Simulation summary

Q: What does DFT-HSE06 give for 3C-SiC in F-43m?
A: The calculated width of the largest electronic gap close to EF is 2.258 eV and the calculated energy of the lowest unoccupied state relative to the highest occupied state is 2.258 eV.
Measurements on it find a band gap of 2.39 eV (3C, 298 K).

Q: What does DFT-PBE give for Co substituting for Ni in cubic perovskite KNiF3 in Pm-3m (1 in 6)?
A: The lattice parameter a is 4.062 Å, the mean dopant–neighbour distance over the 6 closest atoms is 2.035 Å and the change in cell volume per atom is 0.545 %.

Q: What does r²SCAN+D4 give for the (110) surface plane of stishovite (SiO2) (t_film = 11.9 Å)?
A: The VBM depth below vacuum is 8.34 eV.
Experimentally, SiO2 (amorphous) has an ionisation energy of 9.4 eV.

Task: estimate the DFT-HSE06 result for delafossite LaCuO2 (10-10) (t_film = 6.7 Å).
Answer: VBM depth below vacuum 5.11 eV

Q: What does optB88-vdW give for a freestanding sheet of orthorhombic ordered W0.5Mo0.5Se2 in Pmmn (1L)?
A: The E_vac − E_CBM is 4.00 eV.

Q: What does DFT-PBE give for monoclinic Co4HfZrSi4 (010) in C2/m (t_film = 5.6 Å)?
A: The DOS within ~0.2 eV of EF is 1.068 states/eV per atom.

Task: estimate the PET-MAD-S 1.6+D3(BJ) (machine-learned potential) result for CsRbSb4S8 in P1 (remark: doubtful: it relaxed to a cell whose proportions differ from the given one's by over 8%).
Answer: E_f -0.71 eV per atom

Task: estimate the DFT-r2SCAN result for tetragonal ZrTaC2 (110) in P4/mmm (t_film = 6.9 Å).
Answer: calculated E_gap 0.00 eV

Task: estimate the DFT-PBE result for orthorhombic ordered InAs0.25Sb0.75 in Amm2.
Answer: lattice parameter a 4.621 Å, unit-cell edge length b 9.251 Å, c-axis length 13.02 Å, volumetric mass density 5.368 g/cm³, mean NN distance 2.781 Å and mean Sb–neighbor distance (4 nearest neighbors) 2.857 Å

Q: What does DFT-PBE give for an O_C center in hexagonal WC ((0001)-oriented, in-plane biaxial strain of +0.5%, 1 of 18 sites doped)?
A: The lattice parameter a is 2.939 Å, the c-axis length is 2.843 Å, the mean dopant–neighbour distance over the 6 closest atoms is 2.247 Å and the change in cell volume per atom is 0.037 %.

Task: estimate the DFT (LDA) result for orthorhombic TiVO4 in Cmmm.
Answer: maximum site-projected spin moment 0.878 μ_B

Q: What does r²SCAN+D3(BJ)-ATM give for rhombohedral Ti2CN (11-20) in R-3m (t_film = 9.0 Å)?
A: The vacuum work function is 3.55 eV.

Task: estimate the DFT-r2SCAN result for a Sb_Se center in orthorhombic CdSeO3 in Pnma (x_Sb = 25%).
Answer: total spin magnetic moment of the cell 1 μ_B and maximum site-projected spin moment 0.246 μ_B

Q: What does DFT-HSE06 give for trigonal Pb3S2Se (11-20) in P-3m1 (t_film = 4.3 Å)?
A: The E_vac − E_CBM is 2.91 eV.

Q: What does DFT-PBEsol give for rhombohedral Bi (11-20) in R-3m (t_film = 11.5 Å)?
A: The calculated E_gap is 0.00 eV.
Experimentally, bulk Bi (R-3m) has a smallest direct gap of 0.01 eV (semimetal, gap at L point, approximate).

Task: estimate the PET-OMat-S (machine-learned potential) result for La4Al3FeO12 in Im-3m.
Answer: transverse elastic wave velocity in the polycrystal 4.216 km s⁻¹ and elastic Debye temperature θD 622.3 K

Task: estimate the DFT (LDA) result for G-phase Zr6Co7Al16.
Answer: DOS within ~0.4 eV of EF 0.723 states/eV per atom

Task: estimate the HSE06@PBE result for monoclinic ordered In0.75Ga0.25Se in Cm.
Answer: calculated direct gap Eg,dir 0.924 eV

Task: estimate the DFT-PBE result for cubic Nb4CN3 in Pm-3m.
Answer: calculated E_gap 0.00 eV

Task: estimate the PET-OMAD-S (machine-learned potential) result for monoclinic PdPtTe2 in C2/m.
Answer: lowest zone-centre optic mode frequency (negative when imaginary) 48.95 1/cm

Task: estimate the DFT-PBE result for a freestanding sheet of ordered WTe0.25S1.75 (remark: doubtful: it includes the strain energy of another functional's geometry).
Answer: E_mix (reference: WTe2 and WS2 sheets of the same type) -1.079 meV per atom

Task: estimate the DFT-PBEsol result for the (10-10) surface of RhCo in P63/mmc (6.8 Å film).
Answer: mean NN distance 2.485 Å, z_max − z_min of the slab's atomic positions 5.780 Å and shortest interatomic distance 2.453 Å

Q: What does r²SCAN+SOC give for orthorhombic ThReB4 (010) in Cmmm (t_film = 9.5 Å)?
A: The vacuum work function is 3.14 eV.

Q: What does AM05 give for trigonal YF3 (10-10) in P-3m1 (t_film = 17.0 Å) (remark: doubtful)?
A: The E_vac − E_CBM is 3.29 eV.

Q: What does r²SCAN+rVV10 give for a freestanding sheet of monoclinic ordered WS1.5Se0.5 in Pm (2 monolayers)?
A: The calculated direct gap Eg,dir is 1.800 eV.

Task: estimate the WC result for monoclinic Ta2NbAl9 (100) in C2/m (t_film = 8.5 Å).
Answer: vacuum work function 3.97 eV

Task: estimate the DFT-PBEsol result for a (001)-oriented slab of Sr2VO4 (≈13 Å thick, Sr → Pb substitution at the outermost Sr sites).
Answer: magnetic moment per atom 0.11 μ_B/atom

Task: estimate the DFT-r2SCAN result for rhombohedral InGa2AlSb4 in R3m.
Answer: average volume per atom 30.6 A^3/atom

Task: estimate the DFT-r2SCAN result for the (11-20) surface of InGaAsSb in P3m1 (10.7 Å film).
Answer: E_vac − E_CBM 3.87 eV

Task: estimate the DFT-PBEsol result for orthorhombic La4N2Se3 (100) in Pnnm (t_film = 10.8 Å).
Answer: VBM depth below vacuum 4.25 eV

Task: estimate the DFT-r2SCAN result for trigonal In4ScAlN6 in P3m1.
Answer: E_f -0.58 eV per atom

Task: estimate the DFT-PBE result for Ag (001) (t_film = 12.0 Å).
Answer: vacuum work function 4.01 eV
Measurements on it find a work function of 4.64 eV (fcc, single crystal, (001) face).